Q: What does r2SCAN give for SrTiC (P4/nmm)?
A: The net magnetic moment μ is 0.00 μB/atom.

Task: estimate the r2SCAN result for Mn3Ir5Al4 (P4mm).
Answer: average volume per atom 13.7 A^3/atom

Task: estimate the r2SCAN+rVV10 result for MoInAuS4 (P2).
Answer: formation energy -0.64 eV/atom

Q: What does r2SCAN+U+rVV10 give for CuZn9O10 (P1)?
A: The average volume per atom is 11.7 A^3/atom.

Q: What does r2SCAN give for Y3WN5 (P-43m)?
A: The net magnetic moment μ is 0.00 μB/atom.

Q: What does HSE06 give for Sn2Mn3Li4O9 (P63cm)?
A: The highest magnetic moment on any atom is 3.93 μ_B, the net magnetization is 0.00 T and the ferromagnetic stabilization energy relative to the lowest competing magnetic order is -200 meV per magnetic atom.

Q: What does r2SCAN+rVV10 give for Sn3Pb5TiRb4Cs8S4 (P1)?
A: The net magnetic moment μ is 0.00 μB/atom.

Q: What does r2SCAN give for Al3CuO6 (Pc)?
A: The average volume per atom is 8.7 A^3/atom.

Task: estimate the r2SCAN+U result for Tc3FeCu3LaO12 (R-3).
Answer: formation energy -1.77 eV/atom

Task: estimate the r2SCAN+rVV10 result for CaSn2 (P63mc).
Answer: average volume per atom 30.4 A^3/atom

Task: estimate the r2SCAN+rVV10 result for AlBi2O5 (P4/mmm).
Answer: net magnetic moment μ 0.00 μB/atom

Task: estimate the GW (G₀W₀@HSE06) result for TiPt3K2Cl12 (P-1) (start: HSE06).
Answer: theoretical bandgap 3.93 eV